| Compound | System | Functional | Remark | Weight of the assigned motion in the band [%] |
|---|---|---|---|---|
| α-cristobalite SiO2(101) with 4.9 single silanols per nm² | band of the skeletal bend at CH bonded to two C and Hf (the lower in wavenumber of 2 such; 2 modes per cell) at the reacting site after the step O-Hf(C5H5)(NMe2)2* → O-HfH(C5H5)(NMe2)* + MeN=CH2 (earlier: HfCp(NMe2)3 binds at O-H and loses NMe2 as HNMe2), 1.6 nm² cell | r2SCAN+rVV10 | the product may have lower forms | 72 |